crystal  case  theory  remark  result
monoclinic gallia  point defect K(Ga), defect charge -1, S = 1/2, Ga position (6 × O, d_avg = 2.00 Å), ~C1 point symmetry  DD-PBE0 on HSE06 geometries  this charge is never the stable one  total gallium spin population -0.01 electrons; total potassium spin population 0.03 electrons; total oxygen spin population 0.99 electrons
hexagonal gallium(III) nitride  point defect Re(Ga), charge state +1, total spin 1/2, point group approx. Cs  r2SCAN on HSE06 geometries  -  total gallium spin population 0.08 electrons; total nitrogen spin population 0.20 electrons; total rhenium spin population 0.71 electrons